| crystal | space group | functional | electron band mass [m₀] |
|---|---|---|---|
| orthorhombic CrKS3 | Immm | r2SCAN+rVV10 | 5.10 |
| orthorhombic PaCuTlSe3 | Cmcm | r2SCAN+rVV10 | 4.70 |
| trigonal InSbCl6 | P3 | r2SCAN+rVV10 | 0.85 |
| cubic InAgRb2F6 | Fm-3m | r2SCAN meta-GGA | 0.48 |
| monoclinic LiZrO5P | C2/c | r2SCAN meta-GGA | 2.10 |
| trigonal V2GdK2RbO8 | P-3m1 | r2SCAN meta-GGA | 1.60 |
| FrCuO | Cmcm | r2SCAN+rVV10 | 0.60 |
| tetragonal SnMgAg2Se4 | I-42m | r2SCAN+rVV10 | 0.12 |
| Rb3AsCl6 | P21/c | r2SCAN+rVV10 | 2.00 |
| orthorhombic PrLa4N5 | Immm | r2SCAN meta-GGA | 0.22 |
| HgFeBr4 | P-42c | r2SCAN+U+rVV10 | 0.36 |
| trigonal GaLaPoO6 | P-31c | r2SCAN meta-GGA | 0.85 |
| Bi2CmO4At | P4/mmm | r2SCAN meta-GGA | 0.18 |
| orthorhombic AgCeSrSe3 | Cmcm | r2SCAN+rVV10 | 9.50 |
| KIn2TaCl8 | P-1 | r2SCAN+rVV10 | 4.40 |
| trigonal IrMnSrO6 | P312 | r2SCAN+U | 7.00 |
| cubic RhSbSe | P2_13 | r2SCAN meta-GGA | 1.90 |
| orthorhombic manganese disulphide (MnS2) | Pmn2_1 | r2SCAN+rVV10 | 1.30 |
| tetragonal Cu2EuNaF8 | I422 | r2SCAN meta-GGA | 46.00 |
| monoclinic In2Sr2BaAs4 | C2/m | r2SCAN+rVV10 | 0.27 |
| NaLi2US4 | I-4m2 | r2SCAN meta-GGA | 6.10 |
| tetragonal In2Te2Se | I4_1md | r2SCAN+rVV10 | 0.32 |
| monoclinic NiTlSbS3 | P2_1/m | r2SCAN+rVV10 | 1.20 |
| AgNiF3 | Pnma | r2SCAN+U | 0.47 |
| orthorhombic ZrCuTlSe2S | Cmcm | r2SCAN meta-GGA | 0.63 |
| trigonal OsLi2Na2O6 | P-31m | r2SCAN meta-GGA | 1.90 |
| monoclinic GaCs2P3O10 | P2_1/c | r2SCAN meta-GGA | 0.51 |
| monoclinic C4H12AgNS5 | Cc | r2SCAN+rVV10 | 2.20 |
| tetragonal MgRa2F6 | I4/mmm | r2SCAN meta-GGA | 0.43 |
| K3PH6 | Cmc21 | r2SCAN meta-GGA | 1.10 |
| cubic PdNiRb2Cl6 | Fm-3m | r2SCAN+U | 0.54 |
| C6H13ClN2 | Cmc21 | r2SCAN+rVV10 | 1.40 |